Calculated properties

We ran ωB97M-V/C-PCM//B3LYP-D4 on the aqueous cleavage of the Si-O bond of Si(OSiH3)F2-OSiH3 (a cluster model of SiO2) by acid hydrolysis with H3O⁺ (6 further explicit waters, etchant at 1 mol/L, associative path) (remark: this method missed its lab check; the change with temperature is unreliable; probably too high, as the hydronium must stay beside the bond) and found that its log10 of the per-bond transition state theory rate in s⁻¹ at 80 °C in 1 M etchant is 0.2 and its log10 of the per-bond transition state theory rate in s⁻¹ at 160 °C in 1 M etchant is 0.4.
We ran PBE0-D3(BJ)/SMD//B3LYP-D4 on the aqueous cleavage of the Si-N bond of Si(OSi(OH)3)(OH)2-NHSiH3 (a cluster model of nitride with silica on it) by HF with H3PO4 (3 extra explicit H2O, [preassociated etchant] = 1 M, associative mechanism) (remark: this method missed its lab check; the change with temperature is unreliable; ωB97M-V's Si-N barriers are far below those from measured etch rates) and found that its log10 k (Eyring, per bond, k in s⁻¹, 80 °C, 1 M preassociated etchant) is 7.8 and its log10 k (Eyring, per bond, k in s⁻¹, 160 °C, 1 M preassociated etchant) is 6.5.
We ran ωB97M-V/C-PCM//B3LYP-D4 on the aqueous InCl2(H2O)-OIn(OH)2(H2O) + HF reaction (In–O cleavage, In2O3 cluster model) (microsolvated by 3 extra waters, 1 mol/L etchant, metal binds the entering ligand first) (remark: this method missed its lab check; the change with temperature is unreliable; the metal has fewer neighbors than in many solids, so may react far more easily than its film; the metal may hold too few waters; ωB97M-V's barriers on metals are below measured ones; forms with a further bridge, which can be much lower, were left out) and found that its log10 of the per-bond transition state theory rate in s⁻¹ at 80 °C in 1 M etchant is 6.8.
When F⁻ attack on SiH(SiH3)2–H (molecular model of silicon) in water with rupture of the Si–H bond (microsolvated by 6 extra waters, 1 mol/L etchant, associative route) is calculated with PBE0-D3(BJ)/SMD//B3LYP-D4 (remark: this method missed its lab check; the change with temperature is unreliable), the log10 of the per-bond transition state theory rate in s⁻¹ at 80 °C in 1 M etchant is -4.0.
When the Ge-Ge bond-breaking attack of OH⁻(aq) on the Ge(GeH3)(OH)F-GeH3 cluster model of germanium (microsolvated by 3 extra waters, 1 mol/L etchant, associative route) is calculated with PBE0-D3(BJ)/SMD//B3LYP-D4 (remark: this method missed its lab check; the change with temperature is unreliable; ωB97M-V's barriers for Ge and SiGe are far above those from measured etch rates), the log10 of the per-bond transition state theory rate in s⁻¹ at 80 °C in 1 M etchant is 1.5.
When aqueous OH⁻ etching of the Ge-O bond of GeH3-OH (microsolvated by 3 extra waters, 1 mol/L etchant, associative route) is calculated with ωB97M-V/C-PCM//B3LYP-D4 (remark: this method missed its lab check; the change with temperature is unreliable), the log10 of the per-bond transition state theory rate in s⁻¹ at 80 °C in 1 M etchant is 6.8.
We ran DLPNO-CCSD(T)/CBS//B3LYP-D4 plus ωB97M-V/SMD solvation on the hydrolytic cleavage in water of the silicon–fluorine bond on a halogen-etched silicon surface modeled as a Si(SiH3)3–F cluster (pure water, 2 explicit water molecules added, via the associative pathway) (remark: this method missed its lab check; the change with temperature is unreliable) and found that its log10 of the per-bond transition state theory rate in s⁻¹ at 80 °C in pure H2O is -3.5 and its log10 of the per-bond transition state theory rate in s⁻¹ at 160 °C in pure H2O is -2.2.
We ran r2SCAN-D4/SMD//B3LYP-D4 on the aqueous Zr(OH)3-OZr(OH)3 + H3PO4 reaction (Zr–O cleavage, ZrO2 cluster model) (1 supplementary explicit water, [etchant] 1 mol/L, the new group coordinating to the metal as the first step) (remark: this method missed its lab check; the change with temperature is unreliable; the metal has fewer neighbors than in many solids, so may react far more easily than its film; the metal may hold too few waters; ωB97M-V's barriers on metals are below measured ones; forms with a further bridge, which can be much lower, were left out) and found that its log10 of the per-bond transition state theory rate in s⁻¹ at 80 °C in 1 M etchant is 4.6 and its log10 of the per-bond transition state theory rate in s⁻¹ at 160 °C in 1 M etchant is 5.7.
When HF/H3O⁺ cleavage of the Si–H bond of the silicon model cluster Si(SiH3)(OH)2–H in water (3 extra explicit H2O, [preassociated etchant] = 1 M, associative mechanism) is calculated with ωB97M-V/C-PCM//B3LYP-D4 (remark: this method missed its lab check; the change with temperature is unreliable), the log10 k (Eyring, per bond, k in s⁻¹, 80 °C, 1 M preassociated etchant) is 0.3.
When V–O bond scission in VO(OH)2-OVO(OH)2, a molecular model of V2O5, via acidic hydrolysis with H3O⁺ in water (3 more waters included explicitly, 1 mol dm⁻³ etchant, proceeds by hydrolysis) is calculated with ωB97M-V/SMD//B3LYP-D4 (remark: this method missed its lab check; the change with temperature is unreliable; the metal has fewer neighbors than in many solids, so may react far more easily than its film; the metal may hold too few waters; ωB97M-V's barriers on metals are below measured ones; forms with a further bridge, which can be much lower, were left out), the log10 of the per-bond transition state theory rate in s⁻¹ at 80 °C in 1 M etchant is 1.3 and the log10 of the per-bond transition state theory rate in s⁻¹ at 160 °C in 1 M etchant is 1.4.
We ran PBE0-D3(BJ)/SMD//B3LYP-D4 on the aqueous cleavage of the B-O bond of B(OH)2-OPO(OH)2 (a cluster model of borophosphosilicate glass) by H3PO4 (microsolvated by 3 extra waters, 1 mol/L etchant, associative route) (remark: this method missed its lab check; the change with temperature is unreliable; a lower path may exist) and found that its log10 of the per-bond transition state theory rate in s⁻¹ at 80 °C in 1 M etchant is 9.2 and its log10 of the per-bond transition state theory rate in s⁻¹ at 160 °C in 1 M etchant is 8.2.
When the aqueous cleavage of the Si-N bond of Si(OH)3-NHSiH3 (a cluster model of silicon nitride) by acid hydrolysis with H3O⁺ (no further explicit waters, etchant at 1 mol/L, associative path) is calculated with r2SCAN-D4/SMD//B3LYP-D4 (remark: this method missed its lab check; the change with temperature is unreliable; with so few waters the barrier may be far off; ωB97M-V's Si-N barriers are far below those from measured etch rates), the log10 of the per-bond transition state theory rate in s⁻¹ at 80 °C in 1 M etchant is 4.8 and the log10 of the per-bond transition state theory rate in s⁻¹ at 160 °C in 1 M etchant is 6.3.
We ran r2SCAN-D4/SMD//B3LYP-D4 on the aqueous oxidation of the Ge-Ge bond of GeH3-GeH3 (a cluster model of germanium) by ClO⁻ (extra explicit H2O: 3, etchant: 1 mol/L, mechanism: one-step oxidation) (remark: this method missed its lab check; the change with temperature is unreliable; only the oxidant's O transfer was searched, and its Cl transfer may be much faster; ωB97M-V's barriers for Ge and SiGe are far above those from measured etch rates) and found that its log10 of the per-bond transition state theory rate in s⁻¹ at 80 °C in 1 M etchant is -1.4.
When F⁻-induced Al–N bond scission in the AlN model cluster AlCl2(H2O)-NHAl(OH)2(H2O) in water (microsolvated by 3 extra waters, 1 mol/L etchant, metal binds the entering ligand first) is calculated with LC-ωPBE-D3(BJ)/SMD//B3LYP-D4 (remark: this method missed its lab check; the change with temperature is unreliable; the metal has fewer neighbors than in many solids, so may react far more easily than its film; the metal may hold too few waters; ωB97M-V's barriers on metals are below measured ones; forms with a further bridge, which can be much lower, were left out), the log10 of the per-bond transition state theory rate in s⁻¹ at 80 °C in 1 M etchant is 4.1.
We ran LC-ωPBE-D3(BJ)/SMD//B3LYP-D4 on aqueous-phase rupture of the Si–H bond of Si(OH)3-H by the HF2⁻ anion, with the NH4⁺ cation (3 extra explicit H2O, [preassociated etchant] = 1 M, associative mechanism) (remark: this method missed its lab check; the change with temperature is unreliable) and found that its log10 k (Eyring, per bond, k in s⁻¹, 80 °C, 1 M preassociated etchant) is 1.3.
When Si-Si oxidation in SiH(SiH3)F-SiH3 (Si cluster model) by aqueous H2O2 + NH3 (nonconcerted oxidation, 3 additional explicit H₂O, 1 M preformed etchant complex) is calculated with r2SCAN-D4/SMD//B3LYP-D4 (remark: this method missed its lab check; the change with temperature is unreliable), the log10 k (Eyring, per bond, k in s⁻¹, 80 °C, 1 M preassociated etchant) is 6.4.